First-principles data

monoclinic HfO2 [P21/c, #14], interstitial carbon atom, net spin 0 μB at charge 0 and 1 μB at charge -1, in a metastable form at charge -1 by DD-r2SCAN (remark: one charge is never the lowest (negative U)) → mass-weighted displacement ΔQ between the charge states (0/-1) 4.23 amu^½ Å, largest displacement of an atom between the charge states (0/-1) 0.43 Å
wurtzite AlN [P63mc, #186], antisite nitrogen on the aluminum sublattice, net spin 1 μB at charge +3 and 0 μB at charge +2, in a metastable form at charge +2 by hybrid DFT (HSE06) → mass-weighted displacement ΔQ between the charge states (+3/+2) 1.33 amu^½ Å, largest displacement of an atom between the charge states (+3/+2) 0.14 Å
beta-Ga2O3, technetium atom occupying a gallium lattice site, on the Ga site with 4 O neighbours at a mean 1.84 Å, net spin 1 μB at charge +3 and 2 μB at charge +2, in a metastable form at charge +2 by DFT (r2SCAN) → mass-weighted displacement ΔQ between the charge states (+3/+2) 1.99 amu^½ Å, largest displacement of an atom between the charge states (+3/+2) 0.09 Å
4H-SiC, arsenic atom occupying a silicon lattice site adjacent to a carbon vacancy defect, on the hexagonal site of Si and the quasi-cubic site of C, net spin 0 μB at charge +3 and 1 μB at charge +2 by DFT (r2SCAN) (remark: the pair isn't bound at some charges) → mass-weighted displacement ΔQ between the charge states (+3/+2) 1.78 amu^½ Å, largest displacement of an atom between the charge states (+3/+2) 0.19 Å
diamond cubic Si [Fd-3m], Bi on Si's site next to a vacancy of Si, net spin 1 μB at charge 0 and 2 μB at charge -1 by DD-r2SCAN (remark: the spin is unsure; may be a broken-symmetry spin state) → mass-weighted displacement ΔQ between the charge states (0/-1) 2.01 amu^½ Å, largest displacement of an atom between the charge states (0/-1) 0.16 Å
α-quartz SiO2 [P3221, #154], sulfur atom occupying an oxygen lattice site, net spin 1 μB at charge +1 and 0 μB at charge 0 by hybrid DFT (HSE06) → mass-weighted displacement ΔQ between the charge states (+1/0) 1.78 amu^½ Å, largest displacement of an atom between the charge states (+1/0) 0.12 Å
InGaZnO4 [P2/m, #10], tungsten atom occupying a gallium lattice site, with its cations ordered, net spin 0 μB at charge +3 and 1 μB at charge +2 by hybrid DFT (HSE06) → mass-weighted displacement ΔQ between the charge states (+3/+2) 2.42 amu^½ Å, largest displacement of an atom between the charge states (+3/+2) 0.08 Å
HfZrO4 [Pc, #7], zirconium vacancy defect, net spin 0 μB at charge -2 and 1 μB at charge -3, in a metastable form at charge -2 by hybrid DFT (HSE06) (remark: one charge is never the lowest (negative U)) → mass-weighted displacement ΔQ between the charge states (-2/-3) 5.00 amu^½ Å, largest displacement of an atom between the charge states (-2/-3) 0.52 Å